compound; space group; case; functional; remark; result; measured
HgZn₄Se₃Te₂; Imm2; -; DD-r2SCANH; -; calculated smallest direct gap 1.486 eV; -
CsYBiH; P3m1; -; DFT-HSE06; doubtful; hole mass (harmonic mean over directions) 3.630 m_e; -
KTe; Pbam; -0.8% biaxial strain in the (001) plane; DFT-PBEsol; -; "energy relative to the unstrained cell 0.460 meV/atom; mean in-plane stress, positive in tension -0.276 GPa"; -
TaFeCoSi; F4̄3m; -; DFT-PBEsol; -; formation energy -0.48 eV per atom; -
LaAgSeTe; R3̄m; -; optB88-vdW; -; hole mass (harmonic mean over directions) 0.766 m_e; -
WTiNb₂C₄; Pmm2; -; SCAN+rVV10; -; calculated band gap 0.00 eV; -
NS2O; P-1; at 2 GPa; r2SCAN+D3(BJ); -; lowest optical phonon at the zone centre (negative if imaginary) 39.72 cm⁻¹; -
SnGe₃S₂Se₂; R3m; -; DFT-PBEsol; -; volume 21.7 Å³ per atom; -
Rb2PdF3Br; Amm2; -; DFT-HSE06; -; calculated band gap 3.16 eV; -
CaAgZnSi₂; I4̄m2; -1.5% biaxial strain in the (001) plane; WC; -; density of states within about 0.2 eV of the Fermi level 0.195 states/eV per atom; -
CaCdC4N4S4; C2; -; DFT-PBEsol; -; volume 19.2 Å³ per atom; -
BS; Fmm2; on the lattice of BSe; DD-RSH-CAM; -; calculated band gap 3.06 eV; BS (rhombohedral (r-BS), R-3m): optical gap = 3.1 eV (powder, absorption onset at 400 nm, p-type, UV-vis absorption)